First-principles data

compound; symmetry; system; theory; remark; result
Zn4SeS3; P-43m; Bi on Se's site, an ordered alloy; r2SCAN with HSE06 band edges; this method missed its lab check on levels; "zero-phonon line (ZPL) for hole capture at q = -1 1.58 eV; Franck–Condon shift for hole capture at charge -1 0.35 eV; average phonon energy for hole capture in charge state -1 25 meV; lower limit of the Huang-Rhys parameter for hole capture at q = -1 14.0; classical energy barrier for hole capture by multiphonon emission at charge -1 1.06 eV; 300 K emission peak width (FWHM) for capture of a VBM hole by the -1 charge state 0.33 eV"
baddeleyite-type HfO2; -; iridium substituting for hafnium, charge 0, spin 1/2, about C1 symmetry, nucleus: O with 3 Hf at 2.08 to 2.13 Å, 2.67 Å from the atom with the most spin; r2SCAN on HSE06 geometries; in a test radical the isotropic part was over 25% off the all-electron value; "isotropic hyperfine interaction with the oxygen-17 nucleus -29.6 MHz; A_dip(¹⁷O) (A∥ = A_iso + 2A_dip) -11.5 MHz"
ligand redistribution WHF5(g) + SiH4(g) → WH2F4(g) + SiH3F(g); -; -; transition-state theory with Eckart tunneling on PW6B95-D3(BJ)//ωB97X-D3(BJ); not checked against measurements; "log10 of the high-pressure-limit rate constant (cm³ molecule⁻¹ s⁻¹) at 100 °C -17.2; log10 of the high-pressure-limit rate constant (cm³ molecule⁻¹ s⁻¹) at 200 °C -16.5; log10 of the high-pressure-limit rate constant (cm³ molecule⁻¹ s⁻¹) at 300 °C -16.0; log10 of the high-pressure-limit rate constant (cm³ molecule⁻¹ s⁻¹) at 400 °C -15.6"
3C-SiC; F-43m; Ag on Si's site, net spin 2 μB at charge +1 and 3 μB at charge 0; HISS; such barriers missed their lab check, and real ones can be far lower; "Eb,p (classical, CC diagram, q = 0 before capture) 0.11 eV; Marcus barrier for hole capture in charge state 0 0.09 eV"
gas-phase silylation W((CH3)3CN)2(N(CH3)2)2 + SiH4 → W((CH3)3CN)2(N(CH3)2)(SiH3) + HN(CH3)2; -; -; ωB97X-D3(BJ); -; "W-Si distance (new bond, first product) 2.54 Å; Mayer's bond order for the new tungsten-silicon bond in the first-listed product 1.00; partial atomic charge (Hirshfeld) on W in product 1 0.50 e; H-N bond length in the second product (bond formed by the reaction) 1.01 Å; MBO of the newly formed H–N bond in product 2 0.98"
MgO; Fm-3m; N on O's site next to a vacancy of O, charge 0, spin 1/2, about C2v symmetry, nucleus: O with 6 Mg at 2.09 to 2.14 Å, 2.09 Å from the atom with the most spin; r2SCAN on HSE06 geometries; -; "¹⁷O quadrupolar coupling constant CQ -0.53 MHz; atomic spin population (Voronoi partitioning) 0.023 electrons"
low quartz (SiO2); -; complex formed by hafnium substituting for silicon and tin substituting for silicon, charge -1, spin 1/2, about C1 symmetry, nucleus: O with 1 Si at 1.58 Å and 1 Sn at 2.02 Å, 2.02 Å from the atom with the most spin; DFT-HSE06; a lower, rearranged state exists; "isotropic hyperfine interaction with the oxygen-17 nucleus -123 MHz; A_dip(¹⁷O) (A∥ = A_iso + 2A_dip) -25.0 MHz; ¹⁷O quadrupolar coupling constant CQ 3.97 MHz; η_EFG 0.82; atomic spin population (Voronoi partitioning) 0.157 electrons; s-projected spin magnetization within the atom's PAW sphere 0.014 electrons"
ordered Hf0.5Zr0.5O2; #65; potassium substituting for hafnium; r2SCAN with HSE06 band edges + a polaron self-interaction correction; such peaks were too low in GaN; emission peak energy for radiative electron capture in charge state -2 2.73 eV
rhombohedral LaAlO3; R-3c; Y on Al's site, with the pure elements as reservoirs; r2SCAN with HSE06 band edges; not checked against measurements; "defect formation energy at mid-gap 1.85 eV; preferred defect charge q with the electron chemical potential at mid-gap 0.00 e"
TaSi2; #180; C40 phase, under uniaxial tensile stress along [0001]; DFT-r2SCAN; past the first instability in r2SCAN; "σ_true (tension, ε = 17.5%) 37.7 GPa; σ_true (tension, ε = 20%) 38.1 GPa; σ_true (tension, ε = 22.5%) 37.6 GPa; σ_true (tension, ε = 25%) 36.6 GPa"
non-crystalline In-Ga oxide of metal composition In:Ga = 2:1; -; "O atom (bonded to 4 In; 3.41 Å from the defect) at an O vacancy (charge +2; the missing O was bonded to 2 In and 1 Ga; nearest metals In at 2.0 Å, In at 2.1 Å, Ga at 2.4 Å, In at 2.9 Å and Ga at 3.4 Å)"; DFT-r2SCAN; "such values missed their lab check; a learned potential made the glass; includes a lasting rearrangement of the glass"; "¹⁷O quadrupole coupling constant (C_Q) -3.26 MHz; quadrupolar asymmetry 0.75"
amorphous HfO2 on monolayer MoS2; -; "O atom (bonded to 3 Hf at 2.02 to 2.07 Å; 5.0 Å from the defect's centre; 4.8 Å into the amorphous HfO2 from the other interface) at an O vacancy (charge 0; 4.2 Å into the amorphous HfO2 from the interface) in a stack"; r2SCAN ΔSCF on HSE06+D3(BJ) geometries; "atoms' shifts narrowly missed their lab check; one small model of the interface"; O 1s binding energy shift with respect to the same atom without the defect 0.01 eV
In-Ga-Zn oxide (amorphous, 3:1:1 metal atomic ratio); -; "O atom (bonded to 1 In, 1 Ga and 1 Zn; 1.82 Å from the defect) at interstitial H (charge +1; as a hydroxyl; nearest metals In at 2.4 Å, Zn at 2.6 Å, In at 2.6 Å, In at 2.9 Å and Ga at 3.0 Å)"; HSE06 on r2SCAN geometries; "such values missed their lab check; a learned potential made the glass"; ¹⁷O quadrupole coupling constant (C_Q) 4.27 MHz
adsorbed SiH3CH3 on Co/Si-terminated CoSi2(110); -; -; r2SCAN+rVV10//rev-vdW-DF2; "the same calculation in rev-vdW-DF2 missed its lab check; some starts fell apart, so it may be short-lived"; "chemisorption or physisorption energy (negative if bound) -0.36 eV; formation energy (gas-phase references: CH4, SiH4, H2) -0.10 eV"
Pca2₁ Hf0.5Zr0.5O2 with La on 6.25% and W on 3.12% of the cation sites; -; at zero stress, one Zr15Hf14La2WO64 SQS realization, spatially uniform switching, roles of polar and spacer layers exchanged; HSE06 on r2SCAN+rVV10 geometries; not checked against measurements; ferroelectric switching barrier 34.6 meV per formula unit
scission of surface-bound Mo(PF3)6 into surface-bound Mo(PF3)5 and PF3 on Mo(110) predosed with I to 3.4 atoms/nm²; -; slab cell with a surface area of 1.75 nm²; harmonic transition-state theory on r2SCAN+rVV10//rev-vdW-DF2; "the same calculation in rev-vdW-DF2 missed its lab check on clean surfaces' barriers; an adsorbed state may be short-lived; the barrier may be too high, as the path starts above the reactants' lowest state; only an estimate, as no saddle converged"; log10(k_rev/s⁻¹) at 300 °C, per site at unit coverages -24.3
rearranged bare β-Si3N4(0001) after HF adsorption to a coverage of 2.7 nm⁻²; -; 1.50 nm² slab cell; r2SCAN+rVV10; a rebuilt layer, which a real surface needn't reach; no. of broken back bonds (whole cell) 2
ZnTe; #216; antimony substituting for tellurium, charge -1, defect conc. 1E20 cm-3, w/o free-carrier scattering; HSE06 (partly with r2SCAN force constants) + T-matrix and Boltzmann transport; "the same calculation in r2SCAN missed its lab check on dopants that give free carriers; the defect's scattering is probably a little low; the change in the bonds probably reaches beyond the atoms calculated"; "mean defect scattering rate of 0.5 THz phonons 0.0048 ns⁻¹; mean defect scattering rate of 1 THz phonons 0.26 ns⁻¹; mean defect scattering rate of 1.5 THz phonons 9.2 ns⁻¹; mean defect scattering rate of 2 THz phonons 7.3 ns⁻¹"
monoclinic ZrO2; #14; complex formed by fluorine substituting for oxygen and hafnium substituting for zirconium, charge 0, spin 1/2, on the O site with 3 Zr at a mean 2.09 Å, about C1 symmetry, nucleus: O with 4 Zr at 2.16 to 2.26 Å, 4.0 Å from the atom with the most spin; r2SCAN on HSE06 geometries; in a test radical the isotropic part was over 25% off the all-electron value; "isotropic hyperfine interaction with the oxygen-17 nucleus -2.33 MHz; A_dip(¹⁷O) (A∥ = A_iso + 2A_dip) -2.48 MHz"
initially bare GaAs(110), after adsorbing 13.3 O per nm²; -; reaction H2O(g) → O(surface) + H2(g), 1.35 nm² cell; HSE06//r2SCAN+rVV10; "r2SCAN+rVV10 missed its lab check on metals; a rebuilt layer, which a real surface needn't reach"; mean energy change of the reaction on going from zero to this coverage 0.26 eV
germanium vacancy (V_Ge) in the vicinity of the Ge(001)-GeO2 interface; -; 7.9 Å on the Ge side of interface 1, site bonded to 4 Ge atoms; DFT-HSE06; "one site in one model; not converged with the cell's size; this method missed its lab check"; "unrelaxed charge transition level (0 → -1, initial-state geometry) with respect to the valence band top of Ge 0.15 eV; ionic relaxation energy in charge state -1 after a vertical transition from charge state 0 0.10 eV; unrelaxed charge transition level (-1 → 0, initial-state geometry) with respect to the valence band top of Ge -0.04 eV; ionic relaxation energy in charge state 0 after a vertical transition from charge state -1 0.09 eV; configuration-coordinate difference ΔQ between the 0 and -1 charge states 3.0 amu^½ Å"
breaking of the Ga-O bond by H3PO4(aq) in gallium silicate modeled as the cluster Ga(OH)2(H2O)-OSi(OH)3; -; 3 additional explicit water molecules, 1 M etchant, pathway in which the metal first binds the incoming group; ωB97M-V/SMD//B3LYP-D4; "this method missed its lab check; the metal has fewer neighbors than in many solids, so may react far more easily than its film; the metal may hold too few waters; ωB97M-V's barriers on metals are below measured ones; forms with a further bridge, which can be much lower, were left out"; "gas-phase electronic contribution to ΔG‡ at 25 °C -71.5 kJ mol⁻¹; continuum solvation contribution to ΔG‡ at 25 °C 112.4 kJ mol⁻¹; zero-point energy contribution to the Gibbs free energy of activation at 25 °C -9.9 kJ mol⁻¹; thermal enthalpy contribution to the Gibbs free energy of activation at 25 °C -1.2 kJ mol⁻¹; entropic contribution (−TΔS‡) to the Gibbs free energy of activation at 25 °C 0.8 kJ mol⁻¹"
O occupying an interstitial site under the Ni-terminated (100) surface of delta-Ni2Si; -; b < a < c setting, O coverage 1.9 nm⁻², lowest-energy site 2.15–4.3 Å deep; rev-vdW-DF2; "this method missed its lab check on pure metals; the clean slab may be magnetic"; ΔE_abs of O vs. gas-phase H2O − H2 (negative = exothermic) 2.30 eV
atomic H adsorbed on Ru(10-15) precovered with 1.8 dmbd per nm²; -; 1.69 nm² cell, dmbd: 2,3-dimethylbutadiene; optB88-vdW//rev-vdW-DF2; the same calculation in rev-vdW-DF2 missed its lab check on clean surfaces; E_form (ref. H2(g)) -0.59 eV
MoP; P-6m2; Sn migration by the vacancy mechanism, on P's site, paired with a vacancy of P; RPBE on r2SCAN geometries; not checked against measurements; vacancy–solute binding energy, positive for attraction 0.08 eV
the reaction AlH2(EtCp)* → AlH(EtCp)* + H* on Al-terminated Ni2Al3(10-11); -; -; rev-vdW-DF2; "this method missed its lab check; an adsorbate's ring lies on the surface, and has nearly left its metal"; forward barrier Ea,fwd, referenced to the adsorbed reactant 0.38 eV
loss of H⁺ from [Cd(C2H7O7P2)(H2O)4]⁺ to give [Cd(C2H6O7P2)(H2O)4] in water; -; ligand, in any protonation state: 1-hydroxyethane-1,1-diphosphonate; ωB97M-V/SMD//B3LYP-D4 with no outer waters and a literature proton hydration energy; "this method missed its lab check; the method's mean absolute error on like measurements is 4.1 log units"; "pK_a at 25 °C -5.0; ΔrG° at 25 °C -28.3 kJ mol⁻¹"
splitting of SiH(CH3)3* into co-products SiH(CH3)2* and CH3* on the (111) face of platinum; -; -; optB88-vdW//rev-vdW-DF2; "the same calculation in rev-vdW-DF2 missed its lab check; it probably has a faster way to split"; "forward barrier Ea,fwd, referenced to the adsorbed reactant 0.99 eV; transition-state energy referenced to the vapour-phase reactant 0.36 eV"
adsorbed HCN on Al/Ru-terminated RuAl(110); -; -; RPBE//rev-vdW-DF2; the same calculation in rev-vdW-DF2 missed its lab check; "chemisorption or physisorption energy (negative if bound) -1.48 eV; formation energy (gas-phase references: CH4, NH3, H2) 1.73 eV"
beta-Ga2O3; C2/m; Pb on Ga's site, octahedral Ga site, charge +1, no free-carrier scattering, averaged over directions; HSE06 (partly with r2SCAN force constants) + T-matrix and Boltzmann transport; "the same calculation in r2SCAN missed its lab check on dopants that give free carriers; the defect's scattering is probably a little low"; "lattice contribution to the thermal conductivity at 300 K with 1 × 10¹⁷ defects per cm³ 16.2 W/mK; phonon heat conductivity for 1 × 10¹⁸ defects per cubic centimetre at 300 K 16.2 W/mK; κ_lat(300 K) at a defect concentration of 1×10¹⁹ cm⁻³ 15.6 W/mK; κ_latt(300 K) at a defect concentration of 1×10²⁰ cm⁻³ 12.7 W/mK; κ_lat(300 K) at a defect concentration of 1×10²¹ cm⁻³ 7.14 W/mK"
Mo2C; Pbcn; Rh on Mo's site, rich limits set by the pure elements or spontaneous vacancies, ignoring other compounds; optB86b-vdW on r2SCAN geometries; not checked against measurements; "Rh impurity formation energy in the Mo-rich limit, referenced to bulk Rh 0.96 eV; Rh impurity formation energy in the C-rich limit, referenced to bulk Rh 0.68 eV"
the reactant complex of the gas-phase protolysis Sc(Me-amd)3 + H2O2 → Sc(Me-amd)2(OOH) + HMe-amd; -; "singlet; HMe-amd: N,N'-dimethylacetamidine, Me-amd: N,N'-dimethylacetamidinate"; ωB97X-D3(BJ); -; "separation of the hydrogen and nitrogen atoms between which the reaction forms a bond 1.68 Å; H-N MBO (bond formed on reaction) 0.07"